Computed values

With r²SCAN, we obtain for InGaSn3 (space group P2_1/m) a reflectance (450 nm) of 79 %, a reflectance (550 nm) of 80 %, a reflectance (633 nm) of 80 % and a reflectance (650 nm) of 80 %.